First-principles data

| Formula | Space group | Functional | Remark | Mixing energy relative to Ni3In and Ni3Sb in the P63/mmc structure [meV per atom] |
|---|---|---|---|---|
| InNi6Sb | No. 187 | PBEsol+SOC | doubtful: it includes the strain energy of another functional's geometry | -24.33 |